{"compound": "(Ca, Ta) co-doped monoclinic ZrO2 (P21/c) with 6.25% Ca and 12.5% Ta on the cation sites", "system": "σ = 0, single SQS configuration, Zr26Ta4Ca2O64", "method": "r²SCAN+rVV10", "ECN(Ta)": 6.3, "mean bond length around Ta [Å]": 2.034, "ECN(Zr)": 6.7, "mean bond length around Zr [Å]": 2.140, "ECN(Ca)": 6.8, "mean bond length around Ca [Å]": 2.294}